First-principles data

crystal & space group & system & theory & remark & result \\
\hline
interstitial O near the SiO$_{2}$/4H-SiC interfaces on both polar faces & - & 0.6 Å into the amorphous SiO2 from interface 2, the C face, (000-1), of 4H-SiC against SiO2, bonded to 1 C + 2 Si at charge +2, bonded to 2 Si at charge -2 & DFT-HSE06 & one site in one model; this method missed its lab check; includes rebonding & mass-weighted atomic displacement on charge capture or emission, ΔQ (0/-2) 8.3 amu^½ Å \\
4H-carborundum & - & Si$_\text{C}$–O$_\text{i}$ center, at the k site of the C sublattice, magnetization 0 μB (charge state +2) and 1 μB (charge state +1), metastable geometry in charge state +2 & DFT-HSE06 & one charge is never the lowest (negative U) & mass-weighted structural difference ΔQ = (Σ m$_{i}$ ΔR_i²)^½ between charge states +2 and +1 3.67 amu^½ Å; largest shift in atomic position between the relaxed +2 and +1 charge states 0.44 Å \\
monoclinic gallium sesquioxide & - & S$_\text{O}$, 3-fold Ga-coordinated O site, mean distance 1.91 Å, total magnetic moment 0 μB for q = +4 and 1 μB for q = +3, metastable configuration for q = +4 & DFT-HSE06 & it has rearranged away from the named sites; the same atoms are lower as another defect; one charge is never the lowest (negative U) & mass-weighted structural difference ΔQ = (Σ m$_{i}$ ΔR_i²)^½ between charge states +4 and +3 6.22 amu^½ Å; largest shift in atomic position between the relaxed +4 and +3 charge states 0.61 Å \\
α-aluminum(III) oxide & R$\bar{3}$c & Ni$_\text{i}$, total magnetization (μB): 1 for q = -1, 0 for q = -2 & DD-r2SCAN & one charge is never the lowest (negative U) & mass-weighted structural difference ΔQ = (Σ m$_{i}$ ΔR_i²)^½ between charge states -1 and -2 3.88 amu^½ Å; largest shift in atomic position between the relaxed -1 and -2 charge states 0.64 Å \\
orthorhombic hafnium(IV) oxide (HfO$_{2}$) & Pca2$_{1}$ & Si$_\text{Hf}$, total spin moment of 0 μB in the 0 charge state and 1 μB in the -1 charge state, with a metastable structure in the 0 charge state & HISS & - & mass-weighted structural difference ΔQ = (Σ m$_{i}$ ΔR_i²)^½ between charge states 0 and -1 5.36 amu^½ Å; largest shift in atomic position between the relaxed 0 and -1 charge states 0.49 Å \\
cubic carbon (C) & Fd$\bar{3}$m & Cl$_\text{C}$, total magnetization (μB): 2 for q = -1, 1 for q = -2 & DD-r2SCAN & - & mass-weighted structural difference ΔQ = (Σ m$_{i}$ ΔR_i²)^½ between charge states -1 and -2 0.53 amu^½ Å; largest shift in atomic position between the relaxed -1 and -2 charge states 0.06 Å \\
monoclinic zirconium(IV) oxide & P2$_{1}$/c & Ni$_\text{Zr}$, total magnetization (μB): 2 for q = -2, 1 for q = -3 & DFT-r2SCAN & one charge would lose its carrier to a band & mass-weighted structural difference ΔQ = (Σ m$_{i}$ ΔR_i²)^½ between charge states -2 and -3 7.97 amu^½ Å; largest shift in atomic position between the relaxed -2 and -3 charge states 0.96 Å \\
gallium mononitride (GaN) & - & Ca$_\text{Ga}$–P$_\text{N}$ center, total spin moment of 0 μB in the +3 charge state and 1 μB in the +2 charge state, with a metastable structure in the +2 charge state & HISS & it has rearranged away from the named sites; one charge is never the lowest (negative U); the same atoms are lower as another defect & mass-weighted structural difference ΔQ = (Σ m$_{i}$ ΔR_i²)^½ between charge states +3 and +2 9.18 amu^½ Å; largest shift in atomic position between the relaxed +3 and +2 charge states 0.81 Å \\